We ran DFT (PBEsol) on a neutral Ga self-interstitial in Zr4PtGa3 (No. 25) (supercell of 32 atoms) and found that its greatest distance moved by any host atom is 0.470 angstrom.
We ran r2SCAN meta-GGA on the neutral Si vacancy (site 1 of 2) in MgRh2Zn3Si2 (No. 156) (supercell of 32 atoms) and found that its greatest distance moved by any host atom is 0.097 angstrom.
We ran HSE06 hybrid DFT on the neutral O vacancy (site 2 of 2) in LuGe2TaO8 (No. 82) (supercell of 24 atoms) and found that its greatest distance moved by any host atom is 0.378 angstrom.
We ran r2SCAN meta-GGA on a neutral Au-on-Zn antisite in Ba4Au3Zn (Pmm2) (32-atom cell) and found that its greatest distance moved by any host atom is 0.219 angstrom.
When a neutral interstitial O atom in V3P (No. 223) (supercell of 32 atoms) is calculated with r2SCAN meta-GGA, the greatest distance moved by any host atom is 0.524 angstrom.
When a neutral Li interstitial in PbGe2Br6 (R-3m) (36-atom cell) is calculated with r²SCAN+rVV10 (remark: doubtful: the cells may differ in a second way, such as a distortion that only some of them made, so their differences needn't come from the stated change), the greatest distance moved by any host atom is 0.194 angstrom.
When a neutral W self-interstitial in YW4O12 (No. 139) (supercell of 34 atoms) is calculated with r2SCAN meta-GGA, the greatest distance moved by any host atom is 0.580 angstrom.
We ran r2SCAN meta-GGA on a neutral Mg self-interstitial in Mg2CdHgTe4 (No. 82) (supercell of 32 atoms) and found that its greatest distance moved by any host atom is 2.725 angstrom.
We ran r2SCAN meta-GGA on a neutral K self-interstitial in KGaCr2O8 (No. 12) (supercell of 36 atoms) and found that its greatest distance moved by any host atom is 0.485 angstrom.
When the neutral C vacancy (site 3 of 3) in Sn3Si4C3 (No. 1) (supercell of 30 atoms) is calculated with r2SCAN meta-GGA, the greatest distance moved by any host atom is 1.311 angstrom.
When a neutral Zn interstitial in HgZn5Se6 (R3) (24-atom cell) is calculated with r2SCAN meta-GGA, the greatest distance moved by any host atom is 1.177 angstrom.
When a neutral interstitial C atom in Au8CuSn2 (No. 71) (supercell of 33 atoms) is calculated with r2SCAN meta-GGA, the greatest distance moved by any host atom is 0.733 angstrom.